DFT results

molybdenum disilicide (space group I4/mmm, #139), decohesion at a (001) layer of chromium atoms substituting for molybdenum, C11b structure with 2.44 Cr atoms per nm² (equivalently 1 per 4 2D primitive cells), neutral cell, separation between planes 1.33 Å apart, both cleavage faces terminated by Si | r2SCAN (remark: not checked against measurements) | change in rigid work of separation per Cr atom relative to the pure crystal: -0.11 eV | σ_max of the rigid traction–separation curve: 34.9 GPa | relative shift of the maximum traction from the pure-crystal value: -1.3 %